{"formula": "Cd2KRbAs2", "sg": "P-3m1", "case": "(11-20) face, thickness t = 11.3 Å", "xc": "MACE-MPA-0 (machine-learned potential)", "surface energy [J/m²]": 0.41}
{"formula": "Ga4CuRh3", "sg": "I4/mmm", "case": "(100) face, thickness t = 10.1 Å", "xc": "DFT-PBEsol", "surface energy [J/m²]": 1.46}